crystal	symmetry	case	functional	remark	result
TiSi2	Cmcm	randomly placed interstitial O atoms, 12.1 per 100 lattice sites	LDA on PBEsol geometries	the interstitials may not be on their most stable site; a cell changed shape, which a film might not allow	energy change per interstitial if started instead on the site found by a later DFT search 0.06 eV
AlIr	No. 221	N atoms dispersed at random in the lattice interstices, 6.1 defects/100 lattice sites, MLIP-chosen starting site	r²SCAN on PBEsol geometries	the interstitials may not be on their most stable site; many interstitials left their starting site	ΔE/interstitial, DFT-search starting site minus original starting site -0.09 eV